First-principles data

crystal & symmetry & case & method & remark & result \\
\hline
Sc$_{2}$AsTe & #166 & +3% uniaxial strain along [11-20], other dimensions held & BEEF-vdW & - & near-Fermi-level density of states (DOS, window half-width ≈ 0.2 eV) 0.547 states/eV per atom; mean Fermi speed 3.958 10⁵ m/s; strain energy 7.689 meV per atom; applied uniaxial stress (σ > 0 for tension) 3.441 GPa \\
Sc3VIr4 & R-3m & - & SevenNet-0 (machine-learned potential) & - & c$_{44}$ 25.39 GPa; ν$_{VRH}$ 0.429; longitudinal wave speed c$_{L}$ in a polycrystal 4.145 km s⁻¹; isotropic aggregate V$_{S}$ 1.463 km s⁻¹; Debye temperature from elastic wave velocities 196.2 K \\
TeSe & #1 & -1% uniaxial strain along [100] & rev-vdW-DF2 & doubtful: it relaxed to a cell whose proportions differ from the given one's by over 8% & strain energy 0.284 meV per atom; applied uniaxial stress (σ > 0 for tension) -0.282 GPa \\
Si$_{3}$CSe$_{8}$ & #5 & - & vdW-DF2 & - & lowest optical phonon frequency at Γ (imaginary shown as negative) 31.24 1/cm \\